crystal & space group & case & method & remark & result \\
\hline
Ti2CTe2 & I4/mmm & 2D sheet, 3-layer stack & rVV10 & - & density of states within about 0.2 eV of the Fermi level 0.945 states/eV per atom \\
CoP (cobalt monophosphide) & - & (001) slab, approximately 11 Å thick & PBEsol & - & density of states within about 0.2 eV of the Fermi level 0.407 states/eV per atom \\
Mn3As2 & C2/m & (010) surface, 3.5 Å film & r2SCAN & - & density of states within about 0.2 eV of the Fermi level 0.692 states/eV per atom; spin polarisation near the Fermi level -35.01 %; largest spin moment on one atom 3.513 μB \\
(0 0 1)-oriented Hf2Cd surface & I4/mmm & film 13.7 angstroms in thickness & r2SCAN+rVV10 & - & density of states within about 0.2 eV of the Fermi level 1.101 states/eV per atom \\
(11-20)-oriented Ge4SiC3 surface & P3m1 & film 8.4 angstroms in thickness & PBE & - & density of states within about 0.2 eV of the Fermi level 0.288 states/eV per atom \\
(1 0 1)-oriented PtCuAl4 surface & P4/mmm & film 10.1 angstroms in thickness & LDA & - & density of states within about 0.2 eV of the Fermi level 0.402 states/eV per atom \\
(1 0 0)-oriented TaW surface & Cmmm & film 4.8 angstroms in thickness & AM05 & doubtful & density of states within about 0.2 eV of the Fermi level 1.317 states/eV per atom \\
(0001)-oriented corundum-type dititanium trioxide surface & R-3c & film 9.3 angstroms in thickness & PBE+U & - & density of states within about 0.2 eV of the Fermi level 0.956 states/eV per atom \\
(11-20)-oriented Ni2Al5 surface & R-3m & film 7.0 angstroms in thickness & revPBE & doubtful & density of states within about 0.2 eV of the Fermi level 0.510 states/eV per atom \\
(11-20)-oriented WC-type tungsten mononitride surface & - & film 10.0 angstroms in thickness & LDA & - & density of states within about 0.2 eV of the Fermi level 0.511 states/eV per atom \\
TaNbC2 & R-3m & (010) surface, 4.7 Å film & PBE & - & density of states within about 0.2 eV of the Fermi level 0.570 states/eV per atom \\
ZrP2 (zirconium diphosphide) & Pnma & (0 1 0) surface plane, film 7.0 angstroms in thickness & optB88-vdW & doubtful & density of states within about 0.2 eV of the Fermi level 0.250 states/eV per atom \\